Simulation summary

r2SCAN meta-GGA gives Zr5Bi [Cmmm] a maximum local moment m_max of 0.14 μB, a net magnetization of 0.03 T, a magnitude of the spin polarisation P at the Fermi energy of 7 % and a lowest energy among non-FM spin configurations, referenced to FM of 4 meV per magnetic atom.
r2SCAN meta-GGA predicts that Mg2Fe2O5 [Cmcm, no. 63] has a maximum local moment m_max of 3.81 μB, a net magnetization of 0.00 T and a lowest energy among non-FM spin configurations, referenced to FM of -75.4 meV per magnetic atom.
r²SCAN+U+rVV10 gives Fe3H9S2O15 [P1] a maximum local moment m_max of 4.01 μB, a net magnetization of 0.00 T and a lowest energy among non-FM spin configurations, referenced to FM of -86 meV per magnetic atom.
r2SCAN meta-GGA gives Fe15Pd [Pm-3m, no. 221] a maximum local moment m_max of 2.88 μB, a net magnetization of 2.48 T, a magnitude of the spin polarisation P at the Fermi energy of 65 % and a lowest energy among non-FM spin configurations, referenced to FM of 166 meV per magnetic atom.